DFT results

| compound | system | theory | remark | result |
|---|---|---|---|---|
| Si(100)-(2×1), with one H on each dimer atom, carrying the product of Si-H* + MoO2Cl2 → Si-MoO2Cl* + HCl (with one of its O inserted into a bond of the surface) | H2 adsorbed, 1.18 nm² cell | r2SCAN+rVV10 | the precursor's own reaction is doubtful | closest H···Mo contact, H of the molecule to Mo of the surface 1.82 Å; largest adsorption-induced H–H bond stretch in the molecule 19 % |
| amorphous MoO3 slab with a surface OH density of 4.1 per nm², modeling the native oxide on molybdenum | H2 adsorbed on a full inhibitor layer of ethanol (bound by EtOH + OH* → C2H5O* + H2O; 3.4 per nm²), supercell area of 1.46 nm² | r2SCAN+rVV10 | one patch of a glass that a learned potential made | closest H···Mo contact, H of the molecule to Mo of the surface 3.30 Å; net Bader charge of the adsorbed molecule 0.00 e |
| β-Si3N4(0001) with 6.0 OH and 6.0 NH per nm², carrying the product of O-H* + Mo(MeCp)(CO)2(NO) → O-Mo(CO)2(NO)* + MeCpH | H2 adsorbed, supercell area of 1.50 nm² | r2SCAN+rVV10 | the precursor's own reaction is doubtful; the slab has a lower form | closest H···Mo contact, H of the molecule to Mo of the surface 2.03 Å; largest adsorption-induced H–H bond stretch in the molecule 5 %; net Bader charge of the adsorbed molecule 0.00 e |